Simulation summary

We ran GFN1-xTB (tight binding) on ordered Ge0.75Si0.25 (space group P3m1, no. 156) (strained +4.5% in shear between [0001] and [11-20]) and found that its lowest zone-center optical phonon frequency (negative if imaginary) is 54.28 cm-1. When MoCoAl4 (space group R-3m, no. 166) is calculated with EAM (force field) (remark: doubtful: it relaxed to a cell whose proportions differ from the given one's by over 8%), the lowest zone-center optical phonon frequency (negative if imaginary) is 96.31 cm-1. When Ti2Fe4SnC (space group P4/mmm) is calculated with SevenNet-l3i5 (machine-learned potential) (remark: doubtful: it relaxed to a cell whose proportions differ from the given one's by over 8%), the lowest zone-center optical phonon frequency (negative if imaginary) is -325.5 cm-1. When ordered GaP0.5As0.5 (space group P3m1, no. 156) is calculated with GFN1-xTB (tight binding), the lowest zone-center optical phonon frequency (negative if imaginary) is 44.87 cm-1.